crystal; symmetry; system; theory; remark; result; experiment
cubic Ca₂RhH₇; Fm3̄m; -; DFT-r2SCAN; -; net magnetic moment μ 0.00 Bohr magnetons per atom; -
CsCl·3H2O; P-6; -; DFT-r2SCAN; -; net magnetic moment μ 0.00 Bohr magnetons per atom; -
cubic Li₂PtAl; F4̄3m; -; isotropic Eliashberg theory in PBEsol; -; isotropic Eliashberg Tc 0.0 K; -
triclinic CsSnS₃; P1̄; -; r²SCAN, of the electrons alone; -; "birefringence Δn 0.414; refractive index n 2.164"; -
monoclinic Ba[BO(OH)₂]₂; C2/m; -; r²SCAN, of the electrons alone, at long wavelengths; -; "refractive index n 1.572; birefringence Δn 0.151"; -
rhombohedral lead tellurite (PbTeO₃); R3m; -; HSE06 with spin-orbit coupling; -; "bandgap calculated using HSE06 with SOC 2.47 eV; VBM spin splitting (HSE06) 23 meV; Rashba parameter at the valence band maximum (HSE06) 0.43 eV Å; HSE06 share of the spin texture along one axis near the VBM 50 %; overall proportion of VBM spin polarization along one axis from HSE06 50 %; HSE06 spin-splitting energy ΔE at the CBM 6 meV"; -
monoclinic TeICl; P2₁/m; -; optB86b-vdW; -; "mass per unit volume 4.89 g/cm^3; energy above the convex hull of competing phases 42 meV/atom"; -
trigonal Th₂RuI₂; P3̄m1; -; rev-vdW-DF2; -; calculated E_gap 0.00 eV; -
hexagonal scandium monoselenide (ScSe); P6₃/mmc; -; PET-OMAD, harmonic (on a structure that the potential relaxed and DFT didn't); -; "frequency of the softest zone-centre optic mode with a machine-learning interatomic potential (negative when imaginary) 151 1/cm; highest Γ-point phonon frequency without LO-TO splitting (machine-learning potential) 261 1/cm; minimum phonon frequency over cell-doubling q-points with a machine-learned interatomic potential (negative values denote imaginary frequencies) 73 1/cm; most negative phonon frequency (MLIP, 0 if no imaginary modes) 0 1/cm; maximum phonon frequency (machine-learning potential) 261 1/cm; ⟨ωph⟩ (ML potential) 168 1/cm"; -
monoclinic BeAs₂O₆; C2; -; DFT-r2SCAN; -; "mass per unit volume 3.88 g/cm^3; energy above the convex hull of competing phases -4 meV/atom; cohesion energy 4.59 eV/atom"; -
monoclinic HZO (HfZrO₄); Pc; -; DFT-r2SCAN; -; static relative permittivity 23.7; Hf0.5Zr0.5O2 (alloy, Pca21): static permittivity = 33.66 (at 100 kHz, 12 nm ALD ferroelectric film between TiN electrodes, annealed at 500 °C, from butterfly-shaped voltage sweep, capacitance-voltage)
InTiTaO6; Pc; -; r²SCAN's bands fitted to HSE06's (with spin-orbit coupling); -; electronic band gap used (HSE06 hybrid functional, spin-orbit effects included) 4.87 eV; -
La2WO6; P212121; -; DFT-r2SCAN; -; "high-frequency dielectric constant 4.41; lowest optical phonon frequency at Γ 55 1/cm; maximum phonon frequency ω_max at Γ (with NAC) 819 1/cm; average polar-mode frequency ⟨ω⟩ 162 1/cm"; -
trigonal molybdenum diselenide (MoSe₂); P31m; -; DFT-r2SCAN; -; high-frequency dielectric constant 23.46; MoSe2 (2H, P63/mmc): electronic permittivity = 17.1 (in the basal plane, infrared reflectivity)
KAcPo2; P-3m1; -; a fit to the RPA's screening (on r²SCAN's bands); -; range-separation parameter μ 1.11 Å⁻¹; -
MoTeSe; Pnma; -; DFT-r2SCAN; -; static relative permittivity 13.8; -
tetragonal KLiZnTe₂; I4̄m2; -; DFT-r2SCAN; -; E_f -1.01 eV/atom; -
monoclinic (HF)₃(NF₃); P2₁; -; BSE on r²SCAN; -; "N K-edge linear dichroism 9.069 Mb; energy of the first N K-edge peak below the conduction band minimum (BSE) 9.6 eV"; -
orthorhombic ThMg₃C; Cmcm; -; DFT-PBEsol; -; E_f 0.06 eV/atom; -
orthorhombic ScHICl; Cmc2₁; -; HSE06+D3; -; net magnetic moment μ 0.00 Bohr magnetons per atom; -
CaSnO3; R-3; temperature: 300, carriers: electrons, doping: 19; AMSET in r²SCAN with spin-orbit coupling; -; "AMSET-calculated electron mobility μe at 300 K 116 cm²/Vs; AMSET thermopower at n = 10¹⁹ cm⁻³ and T = 300 K -152 uV/K; (S²σ)_max (n-type, T = 300 K, AMSET) 3.5 μW/(cm K²)"; CaSnO3 (Pnma): electron mobility = 42 cm²/(V s) (film, 3.3e+19 carriers per cm³, 298 K, La-doped n-type, epitaxial, maximum value)
monoclinic strontium dialuminate (SrAl₄O₇); C2/c; -; DFT-r2SCAN; -; "splitting between the top two valence bands at the VBM 0.75 eV; smallest vertical gap to the next band up among states near the conduction band edge 2.40 eV; minimum energy spacing between the highest and second-highest valence bands near the band edge 0.67 eV; splitting between the spin-up and spin-down conduction band minima 0.00 eV; magnitude of the exchange splitting of the valence band edge 0.00 eV"; -
Ni2SbTe2; R-3m; -; r²SCAN+rVV10; -; "mass per unit volume 7.97 g/cm^3; energy above the convex hull of competing phases 180 meV/atom; cohesion energy 3.63 eV/atom; DOS at the Fermi level 0.75 per eV per atom"; -
BaCN2; R-3m; -; DFT-HSE06; -; net magnetic moment μ 0.00 Bohr magnetons per atom; -
Ca3Pt2AuAs3; P-6m2; -; DFT-PBEsol; -; E_f -0.96 eV/atom; -
SrSbSeF; C2/m; -; rev-vdW-DF2; -; "mass per unit volume 5.27 g/cm^3; DOS at the Fermi level 0.01 per eV per atom"; -
orthorhombic Na₃PSe₂S₂; Fmm2; -; r²SCAN+rVV10; without LO-TO splitting; highest optical phonon frequency at Γ 545 1/cm; -
monoclinic sodium metaborate (NaBO₂); P2₁/c; -; DFT-PBEsol; -; "frequency of the most intense Raman mode above 50 cm⁻¹ 1492 1/cm; Raman scattering efficiency of the strongest peak above 50 cm⁻¹ 30.3 10⁻⁹ per cm and steradian; total Raman scattering efficiency above 50 cm⁻¹ (excluding LO modes) 91.6 10⁻⁹ per cm and steradian; area fraction of the strongest peak in the Raman spectrum 33 %; maximum zone-center phonon frequency without the nonanalytic correction 1492 1/cm"; -
tetragonal barium squarate (BaC₄O₄); I4̄m2; -; HSE06, on the structure from r²SCAN; -; high-frequency dielectric constant (HSE06) 2.73; -
antiperovskite Ca₃BiN; -; -; DFT-r2SCAN; -; net magnetic moment μ 0.00 Bohr magnetons per atom; -
1T-palladium ditelluride; -; -; DFT-r2SCAN; -; "width of the spectral range with hyperbolic behavior 0.00 eV; chroma C* 4; lightness in CIE L*a*b* colour space 90; a* (redness/greenness) -1; CIELAB yellow-blue coordinate b* 3; minimum plasma frequency over polarization directions 5.02 eV"; -
hexagonal Na₂HgSn; P6₃/mmc; -; DFT-r2SCAN; -; "modulus of rigidity 19 GPa; Young's modulus 46 GPa"; -